Q: What does SevenNet-0 (machine-learned potential) give for V6SnSi (#200)?
A: The V/N is 14 Å³/atom.